gaseous AlMe2(OiPr), name: isopropoxodimethylaluminium (DMAI)
functional: ωB97M-V//ωB97X-D3(BJ)
remark: not checked against measurements
VIE: 9.70 eV
IP_ad: 8.96 eV

gaseous SiMe3(OAc), name: (acetato)trimethylsilane
functional: ωB97M-V//ωB97X-D3(BJ)
remark: not checked against measurements
VIE: 10.13 eV
IP_ad: 8.92 eV

gaseous IF2, name: iodine difluoride
functional: PBE0-D3(BJ)//ωB97X-D3(BJ)
remark: not checked against measurements
VIE: 11.02 eV
IP_ad: 9.96 eV
VEA: 3.36 eV
adiabatic EA: 3.93 eV
anion vertical detachment energy: 4.06 eV

gaseous HfCl3(NCO), name: trichloro(isocyanato)hafnium
functional: r²SCAN-D4//ωB97X-D3(BJ)
remark: not checked against measurements
VIE: 10.79 eV
IP_ad: 10.81 eV
VEA: 0.57 eV
adiabatic EA: 1.14 eV
anion vertical detachment energy: 2.40 eV